Calculated properties

Task: estimate the DFT-PBE result for a sheet of ZrSSe (remark: doubtful).
Answer: E_vac − E_CBM 5.10 eV

Task: estimate the DFT-PBE result for a sheet of SnBiSbTe4 (+3% biaxial strain in its plane).
Answer: E_vac − E_CBM 4.79 eV

Q: What does DFT-PBEsol give for an atomically thin sheet of molybdenum(IV) telluride (MoTe₂)?
A: The E_vac − E_CBM is 3.72 eV.

Task: estimate the PBE0@PBE result for an atomically thin sheet of GeSb₂SeTe₃ (uniaxial Δa/a0 = +2%, with a the shortest lattice vector) (remark: doubtful).
Answer: E_vac − E_CBM 4.91 eV

Task: estimate the DFT-r2SCAN result for an atomically thin sheet of W₂Se₃Te (remark: doubtful).
Answer: E_vac − E_CBM 3.74 eV

Q: What does DFT (LDA) give for a sheet of Ge2TeSe?
A: The E_vac − E_CBM is 3.84 eV.

Q: What does DFT-PBE give for an atomically thin sheet of GeBiSbTe₄ (both in-plane lattice constants changed by +2.4%) (remark: doubtful)?
A: The E_vac − E_CBM is 5.28 eV.

Task: estimate the PBE0@PBE result for an atomically thin sheet of ZnGeBr₆.
Answer: E_vac − E_CBM 5.03 eV

Q: What does HSE03 give for an atomically thin sheet of Sn₂HfS₆?
A: The E_vac − E_CBM is 5.53 eV.

Task: estimate the DFT-PBE result for an atomically thin sheet of ZrHf₂S₃Se₃ (uniaxial Δa/a0 = +2%, with a the shortest lattice vector).
Answer: E_vac − E_CBM 5.06 eV

Task: estimate the DFT-r2SCAN result for an atomically thin sheet of PtZrSe₂Te₂ (both in-plane lattice constants changed by +1.5%) (remark: doubtful).
Answer: E_vac − E_CBM 4.61 eV

Q: What does DFT-r2SCAN give for an atomically thin sheet of Mg₂CaI₆?
A: The E_vac − E_CBM is 2.53 eV.

Q: What does DFT-PBE give for an atomically thin sheet of Sn₄ZrHfS₁₂ (uniaxial Δa/a0 = +4%, with a the shortest lattice vector)?
A: The E_vac − E_CBM is 5.63 eV.

Task: estimate the DFT-PBE result for an atomically thin sheet of Mo₃S₄Se₂ (remark: doubtful).
Answer: E_vac − E_CBM 4.15 eV

Q: What does DFT-PBEsol give for a sheet of Ga2SeS (remark: doubtful)?
A: The E_vac − E_CBM is 3.94 eV.

Q: What does DFT (LDA) give for an atomically thin sheet of Sn₃SSe₅ (remark: doubtful)?
A: The E_vac − E_CBM is 5.48 eV.

Q: What does PBE+SOC give for a sheet of CdZnF4 (+3.6% uniaxial strain along a shortest lattice vector, other dimensions held)?
A: The E_vac − E_CBM is 4.64 eV.

Q: What does DFT-HSE06 give for an atomically thin sheet of BiSbSe₂Te (remark: doubtful)?
A: The E_vac − E_CBM is 4.56 eV.

Task: estimate the DFT-PBE result for an atomically thin sheet of SnGeSe₄.
Answer: E_vac − E_CBM 5.55 eV

Task: estimate the DFT-PBE result for an atomically thin sheet of zirconium disulphide (ZrS₂).
Answer: E_vac − E_CBM 5.27 eV

Task: estimate the RPBE result for a sheet of Bi2Sb4Se6Te3.
Answer: E_vac − E_CBM 4.86 eV

Q: What does DFT-r2SCAN give for an atomically thin sheet of plumbous oxide (PbO)?
A: The E_vac − E_CBM is 1.79 eV.

Q: What does DFT-PBE give for an atomically thin sheet of GeSb₂Se₄ (uniaxial ΔL/L0 = -1% along the in-plane direction orthogonal to a shortest lattice vector) (remark: doubtful)?
A: The E_vac − E_CBM is 4.69 eV.

Q: What does DFT-PBE give for a sheet of Sc4SeS5 (remark: doubtful)?
A: The E_vac − E_CBM is 5.21 eV.